First-principles data

pre-reactive complex of the abstraction TaI5 + SiH3 → TaI4 + SiH3I in the gas phase, doublet
functional: ωB97X-D3(BJ)
ΔS(298 K, 1 bar) relative to separated reactants: -143.7 J/(mol K)
d(Ta–Si) of the additional bond between the reactants: 3.40 Å
Mayer bond order for the additional inter-reactant Ta-Si bond: 0.18
d(Ta–H) of the additional bond between the reactants: 2.13 Å
Mayer bond order for the additional inter-reactant Ta-H bond: 0.22
net charge of the first reactant fragment from Hirshfeld population analysis: -0.04 e

product complex of the gas-phase protolysis RhCp(CO)2 + HCl → RhCl(CO)2 + CpH, singlet
functional: ωB97X-D3(BJ)
ΔS(298 K, 1 bar) relative to separated reactants: -137.1 J/(mol K)
net charge of the first reactant fragment from Hirshfeld population analysis: 0.29 e

the reactant complex of the gas-phase reaction MoOF4 + B(OH)(OSiH3)2 → Mo(OB(OSiH3)2)(OH)F4, singlet; second reactant: a molecular model of boron's hydroxyl; surface modeled: silica
functional: ωB97X-D3(BJ)
ΔS(298 K, 1 bar) relative to separated reactants: -165.0 J/(mol K)
net charge of the first reactant fragment from Hirshfeld population analysis: -0.10 e

the reactant complex of the gas-phase ligand exchange WF6 + SiH3N(CH3)2 → W(N(CH3)2)F5 + SiH3F, singlet
functional: ωB97X-D3(BJ)
ΔS(298 K, 1 bar) relative to separated reactants: -191.2 J/(mol K)
net charge of the first reactant fragment from Hirshfeld population analysis: -0.19 e

reactant complex of the gas-phase ligand exchange Pt(MeCp)(CH3)3 + BCl3 → Pt(MeCp)(CH3)2Cl + BCl2CH3, singlet
functional: ωB97X-D3(BJ)
ΔS(298 K, 1 bar) relative to separated reactants: -201.3 J/(mol K)
d(Pt–Cl) of the additional bond between the reactants: 2.59 Å
Mayer bond order for the additional inter-reactant Pt-Cl bond: 0.32
d(C–B) of the additional bond between the reactants: 1.63 Å
Mayer bond order for the additional inter-reactant C-B bond: 1.00
net charge of the first reactant fragment from Hirshfeld population analysis: 0.24 e

an intermediate of the gas-phase ligand exchange Nb((CH3)3CN)(N(CH3)2)3 + SiH2Cl2 → Nb((CH3)3CN)(N(CH3)2)2Cl + SiH2ClN(CH3)2, singlet, with both the old and the new bonds, off the path
functional: ωB97X-D3(BJ)
ΔS(298 K, 1 bar) relative to separated reactants: -196.1 J/(mol K)
net charge of the first reactant fragment from Hirshfeld population analysis: 0.24 e

reactant complex of the gas-phase oxidative addition Rh(acac)(CO) + H2O → RhH(acac)(OH)(CO), singlet; acac: acetylacetonate
functional: ωB97X-D3(BJ)
ΔS(298 K, 1 bar) relative to separated reactants: -142.6 J/(mol K)
net charge of the first reactant fragment from Hirshfeld population analysis: -0.17 e

post-reactive complex in the gas-phase abstraction reaction of MoF6 with CH3 to give MoF5 and CH3F, doublet
functional: ωB97X-D3(BJ)
ΔS(298 K, 1 bar) relative to separated reactants: -96.8 J/(mol K)
net charge of the first reactant fragment from Hirshfeld population analysis: -0.24 e
net spin population (α − β) on the first reactant moiety: 1.00